First-principles data

(101)-oriented tetragonal Ca₄SnP surface (No. 123), 12.3 Å film by r2SCAN+SOC → density of states N(E) averaged over approximately E_F ± 0.2 eV 0.485 states/eV per atom
(100)-oriented tetragonal MnNi₃ surface (No. 139), 7.0 Å film by LDA (remark: not the ground state) → density of states N(E) averaged over approximately E_F ± 0.2 eV 1.638 states/eV per atom, spin polarization near E_F 0.61 %, maximum local spin moment 3.568 μ_B
tetragonal Co₃Pt₂Al (No. 123) by GGA-PBEsol → density of states N(E) averaged over approximately E_F ± 0.2 eV 1.108 states/eV per atom, spin polarization near E_F -53.26 %, modulus of rigidity (Hill average) 108.5 GPa, VRH-averaged elastic modulus E 280.5 GPa, elastic tensor component C11 393.7 GPa, elastic tensor component C12 107.2 GPa
monoclinic Fe₂Pt₂Pd₅ (No. 12) by GGA-PBEsol → density of states N(E) averaged over approximately E_F ± 0.2 eV 0.894 states/eV per atom, spin polarization near E_F -18.43 %, modulus of rigidity (Hill average) 74.66 GPa, VRH-averaged elastic modulus E 200.7 GPa, maximum local spin moment 3.199 μ_B, Poisson's ratio (Voigt–Reuss–Hill average) 0.344
(101)-oriented tetragonal VWSn surface (No. 139), 6.2 Å film by r2SCAN+SOC → density of states N(E) averaged over approximately E_F ± 0.2 eV 0.822 states/eV per atom
Sc2Au4ZnGa (R-3m), (11-20) surface, 11.5 Å film by GGA-PBEsol → density of states N(E) averaged over approximately E_F ± 0.2 eV 0.537 states/eV per atom
(110)-oriented tetragonal SrY₄Rh₅ surface (No. 123), 9.6 Å film by HSE (remark: doubtful) → density of states N(E) averaged over approximately E_F ± 0.2 eV 0.465 states/eV per atom
(0001)-oriented rhombohedral MnCo₃ surface (No. 166), 15.8 Å film by r²SCAN → density of states N(E) averaged over approximately E_F ± 0.2 eV 1.019 states/eV per atom, spin polarization near E_F -55.54 %
(110)-oriented cubic Mn₂ZnGa surface (No. 225), 4.1 Å film by r²SCAN → density of states N(E) averaged over approximately E_F ± 0.2 eV 0.603 states/eV per atom, maximum local spin moment 4.128 μ_B
trigonal YGa₃Al₂ (No. 164) by HSE12 → density of states N(E) averaged over approximately E_F ± 0.2 eV 0.162 states/eV per atom
(100)-oriented tetragonal Sr₂SnSb₂ surface (No. 127), 4.1 Å film by HSE → density of states N(E) averaged over approximately E_F ± 0.2 eV 1.065 states/eV per atom
(110)-oriented cubic MnRh₂Ga surface (No. 225), 10.6 Å film by HSE → density of states N(E) averaged over approximately E_F ± 0.2 eV 0.248 states/eV per atom, spin polarization near E_F -8.61 %, maximum local spin moment 4.415 μ_B
RhAu4, (101) film, about 10 Å thick ({531} on the underlying cubic axes), with Ag for the outermost Au by GGA-PBEsol (remark: doubtful) → density of states N(E) averaged over approximately E_F ± 0.2 eV 0.852 states/eV per atom
MgPd2Sb (Fm-3m), (110) surface, 6.8 Å film by LDA → density of states N(E) averaged over approximately E_F ± 0.2 eV 0.556 states/eV per atom
BaSr2Zn (P4/mmm) by HSE → density of states N(E) averaged over approximately E_F ± 0.2 eV 0.956 states/eV per atom, ⟨v_F⟩ 3.634 10⁵ m/s
(001)-oriented orthorhombic CoGa₂Al₆ surface (No. 71), 18.7 Å film by TM → density of states N(E) averaged over approximately E_F ± 0.2 eV 0.362 states/eV per atom